Computed values

Calculations on La2MnPt3Ga4 (P-4m2) with r²SCAN yield a bulk elastic modulus of 113 GPa.

Calculations on lithium orthotellurate (R-3) with r²SCAN yield a bulk elastic modulus of 53 GPa.